{"formula": "ZrAuZnSn", "sg": "Pmmm", "xc": "PET-OMat-S (machine-learned potential)", "volume per atom [Å³/atom]": 19}
{"formula": "Pd2Zn3", "sg": "R-3m", "xc": "r2SCAN", "volume per atom [Å³/atom]": 14}
{"formula": "MgZnIn", "sg": "P-62m", "xc": "revTPSS", "volume per atom [Å³/atom]": 19}
{"formula": "Mg2LaNbO6", "sg": "R3", "xc": "r2SCAN", "volume per atom [Å³/atom]": 12}